Computed values

La3TbO6 (R-3)
functional: HSE06 with independent particles, at long wavelengths
static birefringence Δn (HSE06, IPA): 0.007
n(0) (HSE06, IPA): 1.90